Simulation summary

PET-MAD-S 1.6 (machine-learned potential) run on Ca2Ba2SiGeS8 in Pm (remark: doubtful: the cell and its end members may not have kept one structure) finished: BaCaGeS4–BaCaSiS4 mixing energy (P21/m endmembers as reference) = 0.826 meV/atom